Simulation summary

YSc3In2N6 [Cm], -2.25% uniaxial strain along [100]
functional: WC
electron effective mass m*: 0.36 mₑ

AlGaB3N5 [No. 160], (11-20) in-plane biaxial strain of -0.75%
functional: GGA-PBEsol
remark: doubtful
electron effective mass m*: 0.44 mₑ

yttrium orthoaluminate (YAlO3) [No. 160]
functional: GGA-PBEsol
electron effective mass m*: 0.63 mₑ

ordered Sn0.25Si0.75C [No. 215], +0.8% uniaxial deformation along [111]
functional: GGA-PBEsol
electron effective mass m*: 0.52 mₑ

AgBF4 [Cmcm]
functional: r²SCAN
electron effective mass m*: 0.64 mₑ

Al2ScN3 [No. 186], at the lattice parameters of GaAl2N3
functional: r²SCAN
electron effective mass m*: 0.87 mₑ

caesium lead iodide (CsPbI3) [No. 140], +2.4% uniaxial deformation along [100]
functional: PBE+D3
electron effective mass m*: 0.18 mₑ

ordered CdW0.5Mo0.5O4 [No. 3], -2.4% uniaxial deformation along [001]
functional: PBE+rVV10L
electron effective mass m*: 1.82 mₑ

AlKRb2F6 [No. 225]
functional: AM05
electron effective mass m*: 0.50 mₑ

Sb3AsSe3 [No. 160], -1.2% uniaxial deformation along [1-100]
functional: PBE+D3
remark: doubtful
electron effective mass m*: 1.30 mₑ

GaAgCs2Cl6 [No. 164], +0.8% uniaxial deformation along [0001]
functional: GGA-PBE
electron effective mass m*: 0.73 mₑ

YAlTaNbO8 [P2], +1% uniaxial strain along [010]
functional: GGA-PBE
remark: doubtful
electron effective mass m*: 3.40 mₑ

AlGa3In2N6 [No. 8], (100) in-plane biaxial strain of +1.5%
functional: BLYP
electron effective mass m*: 0.12 mₑ

Na2NbBiO6 [R-3]
functional: GGA-PBEsol
electron effective mass m*: 0.50 mₑ

ordered In0.75Ga0.25P [No. 25], (001) in-plane biaxial strain of -1.5%
functional: GGA-PBEsol
electron effective mass m*: 0.07 mₑ

BiKF4 [No. 166]
functional: r²SCAN
remark: doubtful
electron effective mass m*: 1.33 mₑ

magnesium zirconate (MgZrO3) [No. 99]
functional: LDA
remark: doubtful: it relaxed to a cell whose proportions differ from the given one's by over 8%
electron effective mass m*: 0.42 mₑ

In6Se5S, nanosheet, uniaxial strain of +2% parallel to the shortest primitive vector
functional: PBE+D3(BJ)
electron effective mass m*: 0.19 mₑ

TiC3O8 [No. 12]
functional: LAK
remark: doubtful
electron effective mass m*: 0.85 mₑ

ordered Ba0.5Sr0.5HfO3 [No. 123], -1% uniaxial deformation along [110]
functional: RPBE
electron effective mass m*: 0.50 mₑ

scandium aluminate (ScAlO3) [No. 161], (0001) in-plane biaxial strain of +3%
functional: GLLB-SC
remark: doubtful
electron effective mass m*: 0.97 mₑ

ScSbO4 [Cmmm], +1.8% shear strain between [001] and [010]
functional: GGA-PBE
remark: doubtful: the differences between the cells may be largely numerical noise or rounding
electron effective mass m*: 0.33 mₑ

ordered Sn0.75Si0.25O2 [No. 71], +2.25% biaxial (001) strain at constant perpendicular cell length
functional: GGA-PBEsol
electron effective mass m*: 0.18 mₑ

ordered ZnS0.5Se0.5 [No. 8]
functional: GGA-PBEsol
electron effective mass m*: 0.13 mₑ